Simulation summary

According to DFT-r2SCAN, Rb2SiP4O13 (space group P-1) has a shortest P–O distance of 1.47 Å, a shortest Si–O distance of 1.76 Å and a shortest Rb–O distance of 2.80 Å.
According to DFT-r2SCAN, Ta4WMn (space group P4/mmm) has a shortest Ta–Mn distance of 2.69 Å and a shortest Ta–W distance of 2.76 Å.
At the DFT-r2SCAN level, GaIr<sub>2</sub>Li<sub>6</sub> (space group R-3m) shows a shortest Ir–Ga distance of 2.45 Å and a Li–Li nearest-neighbor distance of 2.47 Å.
According to DFT-r2SCAN, Au<sub>6</sub>PdMg<sub>5</sub> (space group Immm) has a shortest Mg–Au distance of 2.75 Å and a shortest Pd–Au distance of 2.87 Å.